Computed values

Formula, System, Functional, Remark, System potential energy measured from that of the unperturbed target and the free projectile [eV]
"α-quartz SiO2(0001), geminal silanol density 9.7 nm⁻², loaded with 2.8 nm⁻² HF", "one impact of a neutral 50 eV Ar atom, incident along the normal, on a line that passes 1.49 Å from H 2.4 Å above the top and 1.65 Å from O 1.6 Å above the top, slab at 0 K, at the moment of the greatest force on the projectile", r2SCAN+rVV10 on r2SCAN geometries, "not checked against measurements; one trajectory, not a mean", 17.60
restructured variant of non-crystalline Si3N4 carrying both NH and F, "one impact of a neutral 25 eV Ne atom, normal incidence, impact parameter 1.77 Å to H (0.7 Å above the top) and 1.30 Å to N (at the top), slab at 0 K, at the instant of peak force on the projectile", DFT (r2SCAN), "not checked against measurements; one trajectory, not a mean; a learned potential made the glass", 12.88